InGa3N3Sb (P3m1)
functional: DFT-HSE06
calculated band-gap energy: 0.00 eV

Au1 F6 Fe1 (R-3, rhombohedral), +1.6% biaxial strain in (10-10), no Poisson relaxation
functional: MACE-MPA-0 (machine-learned potential)
E_strain: -4.392 meV/atom
direction-averaged in-plane stress σip (positive for tension): 0.850 GPa

Au5 Cr1 (P4/mmm, tetragonal)
functional: DFT-PBEsol
remark: not the ground state
volume: 16.6 Å³/atom

Au3 Nb4 (P6/mmm, hexagonal), fixed Nb4Cu3 cell
functional: DFT-r2SCAN
lowest optical-branch frequency at the BZ center (negative for an imaginary mode): 43.54 cm^-1

As2 Ba1 Cu2 Sr1 (P-3m1, trigonal), fixed BaSrPt2As2 cell
functional: DFT-PBEsol
remark: doubtful
room-temperature resistivity: 86.1 μΩ·cm

Cs2KMoBr4F2 (I4/mmm)
functional: DFT-PBEsol
max. Γ phonon freq. (computed cell): 489.6 cm^-1

LiNi3 (Pm-3m)
functional: DFT-PBEsol
net spin moment: 0.33 μB per atom

Al1 Au1 Se2 (P2/c, monoclinic)
functional: LAK
remark: doubtful: it includes the strain energy of another functional's geometry
ΔHf: -0.58 eV atom⁻¹

Ga4AlP2As3 (R3m)
functional: DFT-PBEsol
incompressibility: 76 GPa

Lu2 O5 Ti1 (C2/c, monoclinic)
functional: DFT-PBEsol
calculated band-gap energy: 2.94 eV

Cl2 F1 Rb1 (P4/mmm, tetragonal), ε_[100] = -0.5%, uniaxial
functional: B3LYP
calculated band-gap energy: 4.18 eV

SrNiSi (P4/nmm), +1% biaxial strain in the (001) plane
functional: HISS
DOS near EF (about ±0.2 eV): 0.566 states/eV per atom
E_strain: 0.310 meV/atom
direction-averaged in-plane stress σip (positive for tension): 0.722 GPa